reaction TiCl₄(OH₂)⁺(g) → TiCl₄⁺(g) + H₂O(g) / ωB97M-V//ωB97X-D3(BJ) (remark: not checked against measurements) / 0 K dissociation energy 1.58 eV
gas-phase reaction BMe2(NHtBu) → BMe2 + NHtBu / a collision-limit estimate on PBE0-D3(BJ) (remark: not checked against measurements) / upper-limit estimate of log10(k_∞ / s⁻¹) at T = 200 °C -37.0 / upper-limit estimate of log10(k_∞ / s⁻¹) at T = 300 °C -26.9 / upper-limit estimate of log10(k_∞ / s⁻¹) at T = 400 °C -19.9
GaN, substitutional W on the Ga site, q = +3, defect density 1×10²⁰ cm⁻³, without phonon-carrier scattering, orientational average / HSE06 (partly with r2SCAN force constants) + T-matrix and Boltzmann transport (remark: the same calculation in r2SCAN missed its lab check on dopants that give free carriers; the defect's scattering is probably a little low; from a small supercell, whose images affect the defect strongly) / κ_L at 200 K 130 W m-1 K-1 / κ_L at 400 K 71.0 W m-1 K-1 / κ_L at 600 K 51.8 W m-1 K-1
hydroxyl-bearing (111) face of In₂O₃ (bixbyite structure) with 3.4 OH per nm² in bridging sites, band of the symmetric Si-C stretch of CH3 bonded to Si (one mode per cell) at the reacting site after the step O-H* + SiMe3(NMe2) → O-SiMe3* + HNMe2, cell area 1.8 nm² / r2SCAN+rVV10 (remark: such values missed their lab check in r2SCAN+rVV10; noisy force constants; the product may have lower forms) / harmonic frequency 612 cm⁻¹ / ω_harm (D in place of H) 544 cm⁻¹